According to r2SCAN+rVV10, polar orthorhombic HfO<sub>2</sub> (space group Pca2_1) with compensating V_O on 3.12% of O sites and Y on 12.5% of cation sites, the dopants filling adjacent cation planes normal to the b axis in turn (stress-free, Hf28Y4O62 cell, single domain, axis 1 the long one and 3 along the polarization as counted from fluorite) has a clamped-ion piezoelectric constant e33 of 0.49 C/m², an internal-strain part of the piezoelectric constant e33 of -1.54 C/m² and a clamped-ion elastic constant C33 of 435 GPa.